DFT results

At the GGA-PBEsol level, rhombohedral gold lithium fluoride AuLiF6 (space group R-3, #148) shows a formation energy from the elements of -1.50 eV per atom. According to TPSS, cubic strontium iridium nickel oxide Sr2IrNiO6 (space group Fm-3m, #225) (remark: doubtful: it includes the strain energy of another functional's geometry) has a formation energy from the elements of -1.64 eV per atom. According to GGA-PBEsol, LaScO2 (space group R-3m) has a formation energy from the elements of -2.89 eV per atom. At the GGA-PBEsol level, monoclinic lithium vanadium fluoride LiVF6 (space group C2/m, #12) shows a formation energy from the elements of -2.85 eV per atom. At the DFT-LDA level, orthorhombic Cs3RbSb2F10 (space group Amm2, #38) shows a formation energy from the elements of -2.75 eV per atom. According to DFT-LDA, trigonal VPtS2Se2 (space group P3m1, #156) has a formation energy from the elements of -0.59 eV per atom. According to r2SCAN+D3(BJ), LiInSe2 (space group P-4m2) has a formation energy from the elements of -1.04 eV per atom. At the r2SCAN+rVV10 level, rhombohedral magnesium cadmium zinc sulfide MgCdZn3S5 (space group R3m, #160) shows a formation energy from the elements of -1.10 eV per atom. At the PET-MAD-S 1.6 (machine-learned potential) level, hexagonal V4SnC2Se (space group P-6m2, #187) shows a formation energy from the elements of -0.55 eV per atom. At the PET-OMat-S (machine-learned potential) level, rhombohedral cesium mercury antimonide CsHgSb (space group R3m, #160) shows a formation energy from the elements of -0.32 eV per atom. At the LAK level, trigonal In6P4AsSb (space group P3m1, #156) (remark: doubtful: it includes the strain energy of another functional's geometry) shows a formation energy from the elements of -0.39 eV per atom. According to RPA@r2SCAN, cubic W-Rh compound WRh3 (space group Pm-3m, #221) has a formation energy from the elements of -0.20 eV per atom.